DFT results

1. MnNa6Te4 (P63mc, #186), spins ferromagnetic: PBEsol+U magnetic moment 0.45 μB/atom